ordered Hf$_{0.75}$Zr$_{0.25}$O$_{2}$ (#38) | evGW0@r2SCAN | calculated band-gap energy: 6.4 eV